{"formula": "Li3BaSr2P3", "sg": "R32", "xc": "GAM", "Debye characteristic temperature from elastic data [K]": 303.6}
{"formula": "Hf6PtAl2", "sg": "P-62m", "case": "ε_biax = -3% in the (11-20) plane, all other strains zero", "xc": "SevenNet-0 (machine-learned potential)", "remark": "without LO-TO splitting", "maximum zone-center phonon frequency (no LO-TO splitting) [cm⁻¹]": 255}
{"formula": "Au3AsTe4", "sg": "I-42m", "xc": "PET-OMat-S (machine-learned potential)", "remark": "without LO-TO splitting", "maximum zone-center phonon frequency (no LO-TO splitting) [cm⁻¹]": 149}
{"formula": "B3N2As", "sg": "I-4m2", "case": "ε_[110] = +1.5%, uniaxial", "xc": "DFT-PBEsol", "energy difference ΔE with respect to the unstrained lattice [meV atom⁻¹]": 2.406, "uniaxial stress (+ tensile, − compressive) [GPa]": 6.561}